Calculated properties

OsEr₃ [No. 62] by r2SCAN => Fermi-level density of states g(EF) in the presence of SOC 0.61 per eV per atom
IrRhPdO₆ [No. 163] by r2SCAN => partial DOS of Pd 4d states at EF per eV and Pd atom 0.34, partial DOS of Rh 4d states at EF per eV and Rh atom 0.42, partial DOS of Ir 5d states at EF per eV and Ir atom 0.35, partial DOS of O 2p states at EF per eV and O atom 0.15
ScBaHO₂ [No. 154] by r2SCAN + spin-orbit coupling => electronic band gap at the r2SCAN+SOC level 4.32 eV
TaTiSi₂Sb₂ [No. 99] by r2SCAN => Sb 5s electron count per atom (filled states) 1.6, band center ε_5s − EF of occupied Sb states -9.61 eV, Sb 5p electron count per atom (filled states) 3.4, band center ε_5p − EF of occupied Sb states -3.44 eV
PtSrGe [No. 109] by r2SCAN => imaginary dielectric function ε2 (interband only) at 0.5 eV 43, imaginary dielectric function ε2 (interband only) at 0.75 eV 53, imaginary dielectric function ε2 (interband only) at 1 eV 49, imaginary dielectric function ε2 (interband only) at 1.25 eV 30, imaginary dielectric function ε2 (interband only) at 1.5 eV 20, imaginary dielectric function ε2 (interband only) at 2 eV 9.7
Sc6Mg2N [Fm-3m] by r2SCAN => σ_abs/V for a small spherical nanoparticle in water at λ = 400–700 nm 26 μm²/μm³, σ_abs/V for a small spherical nanoparticle in water at λ = 700–1350 nm 6.0 μm²/μm³
Sr₇O₁₃B₄ [No. 15] by r2SCAN => calculated band-gap energy 4.7 eV
Au₂Ba [No. 141] by r2SCAN => imaginary dielectric function ε2 (interband only) at 0.5 eV 11, imaginary dielectric function ε2 (interband only) at 0.75 eV 21, imaginary dielectric function ε2 (interband only) at 1 eV 19, imaginary dielectric function ε2 (interband only) at 1.25 eV 16, imaginary dielectric function ε2 (interband only) at 1.5 eV 13, imaginary dielectric function ε2 (interband only) at 2 eV 16
AgRh₂Ca₆ [No. 71] by r2SCAN => net magnetization 0.1 μ_B/atom
Cs2Ni3S4 [P63/mmc] by r2SCAN+rVV10 shifted to the HSE06 gap => real part of the refractive index at 589 nm with the electric field perpendicular to c 2.61, real part of the refractive index for E ∥ c at 589 nm 2.44
CaZnPF [P4/nmm] by r2SCAN shifted to the HSE06 gap => refractive index in the long-wavelength limit 2.61, high-frequency relative permittivity 6.79, n at 589 nm 2.81, optical anisotropy Δn in the long-wavelength limit 0.198, double refraction for 589 nm light 0.278, photon energy hν at the 1 per micron onset of direct absorption 3.35 eV
Sn₂Rh₃Hf₂ [No. 160] by r2SCAN => calculated band-gap energy 0.0 eV